manganese at the coincidence-lattice interface between Ru(0001) and the N-terminated (0001) face of WC-type TaN, substituting on the most open Ru site, one solute atom per 1.01 nm², matched at 16:13 surface cells, rotated by 13.9°, TaN strained by 2.2% and 2.2% by DFT-r2SCAN (remark: not checked against measurements; an idealized interface, with no sites tried inside the TaN) -> segregation energy relative to a substitutional site in bulk Ru (negative = favorable segregation) -0.16 eV
gaseous C12H28GeN2S2Se (SMILES CN(C)CC(C)(C)[S][Ge]1([Se-])[S]C(C)(C)C[N+]1(C)C), from the crystal with space group P21/c, 4 formula units per primitive cell by rev-vdW-DF2 -> net dipole moment 3.39 D, mean Ge–Se bond distance 2.257 Å, mean Ge–S bond distance 2.275 Å, mean Ge–N bond distance 2.315 Å